Compound; Space group; Functional; Result
SrPdGa₁₁ intermetallic; C2/m; r²SCAN; average volume per atom 18.8 A^3/atom
Cu₂Mn₃CrP₆O₂₄; P1; r2SCAN+U shifted to the HSE06 gap; "refractive index n (λ → ∞) 1.99; electronic contribution to the dielectric constant 3.96; 589 nm refractive index 2.30; optical birefringence (λ → ∞) 0.097; 589 nm birefringence 0.294; direct absorption onset at α = 1 μm⁻¹ 2.17 eV"
CoFeF₅ (cobalt iron fluoride); Immm; r2SCAN+U; "average net Bader charge per Co atom 1.58 e; average net Bader charge per Fe atom 2.17 e; average net Bader charge per F atom -0.75 e"
Sr₂Pt₄SnAs₃ (strontium platinum tin arsenide); P-4m2; r²SCAN; crystallographic density Dx 10.4 g/cc
anti-NiAs-type RhB; -; r²SCAN; "interband imaginary permittivity ε″ at 0.5 eV 0.00; interband imaginary permittivity ε″ at 0.75 eV 0.56; interband imaginary permittivity ε″ at 1 eV 11; interband imaginary permittivity ε″ at 1.25 eV 18; interband imaginary permittivity ε″ at 1.5 eV 16; interband imaginary permittivity ε″ at 2 eV 12"
Y₂AsO; Pmmn; r²SCAN; "4d orbital population per Y atom (occupied states) 1.8; DOS-weighted average of E − EF over occupied Y 4d states -3.43 eV; 4s orbital population per As atom (occupied states) 1.5; DOS-weighted average of E − EF over occupied As 4s states -11.14 eV; 4p orbital population per As atom (occupied states) 4.0; DOS-weighted average of E − EF over occupied As 4p states -3.09 eV"
Cu2Ti5S10; P-1; r²SCAN; "modulus of rigidity 37.8 GPa; elastic modulus 96.8 GPa; Poisson's ratio ν 0.28; crystallographic density Dx 3.86 g/cc; bulk modulus (K) 71.7 GPa; universal anisotropy index A^U 2.0"
LiAlF₄ (lithium aluminum fluoride); P2₁/c; r²SCAN; average volume per atom 9.7 A^3/atom
La₂CoAgGa intermetallic; P2₁/m; r²SCAN; net magnetic moment μ 0.16 Bohr magnetons per atom
CoLaBN; P4/nmm; r²SCAN; "La 5d PDOS at EF (states/eV/La atom) 0.19; La 4f PDOS at EF (states/eV/La atom) 0.029; Co 3d PDOS at EF (states/eV/Co atom) 0.30; B 2p PDOS at EF (states/eV/B atom) 0.15; N 2p PDOS at EF (states/eV/N atom) 0.048"
GaLa₄AsSe₂; P2/m; r2SCAN+rVV10; "optical dielectric constant (real part, 633 nm) 3.0; absorptive part ε2 of the complex permittivity for 633 nm light 5.9"
RbBaHgBi intermetallic; F-43m; r2SCAN+rVV10 shifted to the HSE06 gap; "refractive index n (λ → ∞) 3.86; electronic contribution to the dielectric constant 14.9; 589 nm refractive index 4.66; direct absorption onset at α = 1 μm⁻¹ 1.43 eV; theoretical absorption onset relative to the band gap 0.40 eV; direct absorption onset at α = 10 μm⁻¹ 1.43 eV"